Calculations on the 14 O atoms (those within 4 Å of the defect) at an O vacancy holding two H (charge 0; as two H on metals; the missing O was bonded to 1 In, 2 Ga and 1 Zn; nearest metals Ga at 2.0 Å, Ga at 2.2 Å, In at 2.3 Å, Zn at 2.8 Å and Ga at 3.4 Å) in amorphous InGaZnO_x (In/Ga/Zn molar ratio 2/3/1) with r2SCAN (remark: not checked against measurements; a learned potential made the glass) yield an average O 1s XPS binding-energy shift (initial-state approximation, referenced to the same atoms without the defect) of -0.01 eV.

With r2SCAN, we obtain for the 16 O atoms (those within 4 Å of the defect) at an O vacancy with one H 2.3 Å away (charge -1; as H on metal; the missing O was bonded to 1 In and 2 Ga; the metals nearest to the vacant site are Ga at 1.5 Å, Zn at 1.6 Å, Zn at 2.3 Å, Ga at 2.5 Å and Ga at 3.0 Å) in non-crystalline InGaZnO<sub>4</sub> (remark: not checked against measurements; a learned potential made the glass; metals trap two of the electrons, and in HSE06 such forms are almost never as stable as charge +1; without the cell's charged background, about 0.2 eV higher per unit of positive charge) an average O 1s XPS binding-energy shift (initial-state approximation, referenced to the same atoms without the defect) of 0.04 eV.

With r2SCAN, we obtain for the 96 O atoms in amorphous InGaZnO_x (In/Ga/Zn molar ratio 1/3/2) (defect-free quenched configuration #6) (remark: not checked against measurements; a learned potential made the glass) an average initial-state chemical shift in O 1s binding energy for the 11 atoms coordinated to 1 In and 2 Ga, with respect to the mean over all oxygen atoms of -0.01 eV, a mean initial-state ΔE<sub>B</sub>(O 1s) of the 3 atoms bonded to 1 In, 2 Ga and 1 Zn (vs. mean of all O) of 0.16 eV, a mean initial-state ΔE<sub>B</sub>(O 1s) of the 10 atoms bonded to 1 In, 1 Ga and 1 Zn (vs. mean of all O) of -0.20 eV and a mean initial-state ΔE<sub>B</sub>(O 1s) of the 12 atoms bonded to 1 In, 1 Ga and 2 Zn (vs. mean of all O) of 0.10 eV.

Calculations on the 13 non-hydroxyl O atoms (those within 4 Å of the defect) at interstitial H (charge +1; as a hydroxyl; nearest metals In at 2.5 Å, In at 2.6 Å, In at 2.7 Å, In at 2.7 Å and Ga at 3.2 Å) in amorphous In-Ga oxide (In:Ga = 2:1) with r2SCAN (remark: not checked against measurements; a learned potential made the glass; without the cell's charged background, about 0.2 eV higher per unit of positive charge) yield an average O 1s XPS binding-energy shift (initial-state approximation, referenced to the same atoms without the defect) of 0.02 eV.

With r2SCAN, we obtain for the 19 O atoms (those within 4 Å of the defect) at an O vacancy with one H 2.6 Å away (charge -1; as H on metal; the missing O was bonded to 2 In and 2 Zn; the metals nearest to the vacant site are Zn at 1.6 Å, In at 1.9 Å, In at 2.1 Å, Zn at 2.5 Å and Zn at 3.5 Å) in amorphous In-Ga-Zn oxide (In:Ga:Zn = 2:1:1) (remark: not checked against measurements; a learned potential made the glass; metals trap two of the electrons, and in HSE06 such forms are almost never as stable as charge +1; without the cell's charged background, about 0.2 eV higher per unit of positive charge) an average O 1s XPS binding-energy shift (initial-state approximation, referenced to the same atoms without the defect) of -0.02 eV.

With r2SCAN, we obtain for the 20 O atoms (those within 4 Å of the defect) at an O vacancy with one H 3.6 Å away (charge -1; as H on metal; the missing O was bonded to 2 In, 1 Ga and 1 Zn; the metals nearest to the vacant site are Zn at 1.8 Å, In at 1.8 Å, Zn at 2.5 Å, In at 2.7 Å and In at 3.5 Å) in amorphous InGaZnO_x (In/Ga/Zn molar ratio 4/1/1) (remark: not checked against measurements; a learned potential made the glass; it may ionize in a larger cell; metals trap two of the electrons, and in HSE06 such forms are almost never as stable as charge +1; without the cell's charged background, about 0.2 eV higher per unit of positive charge) an average O 1s XPS binding-energy shift (initial-state approximation, referenced to the same atoms without the defect) of -0.02 eV.

Calculations on the 11 non-hydroxyl O atoms (those within 4 Å of the defect) at interstitial H (charge -1; as a hydroxyl; nearest metals Ga at 2.3 Å, Zn at 2.4 Å, In at 3.0 Å, Ga at 3.1 Å and In at 3.1 Å) in amorphous InGaZnO_x (In/Ga/Zn molar ratio 1/1/2) with r2SCAN (remark: not checked against measurements; a learned potential made the glass; it may ionize in a larger cell; metals trap two of the electrons, and in HSE06 such forms are almost never as stable as charge +1; without the cell's charged background, about 0.2 eV higher per unit of positive charge) yield an average O 1s XPS binding-energy shift (initial-state approximation, referenced to the same atoms without the defect) of -0.17 eV.

Calculations on the 13 non-hydroxyl O atoms (those within 4 Å of the defect) at interstitial H (charge +1; as a hydroxyl; nearest metals Ga at 2.4 Å, Ga at 2.5 Å, Zn at 2.8 Å, In at 3.4 Å and Zn at 3.5 Å) in amorphous InGaZnO_x (In/Ga/Zn molar ratio 1/3/6) with r2SCAN (remark: not checked against measurements; a learned potential made the glass; without the cell's charged background, about 0.2 eV higher per unit of positive charge) yield an average O 1s XPS binding-energy shift (initial-state approximation, referenced to the same atoms without the defect) of 0.18 eV.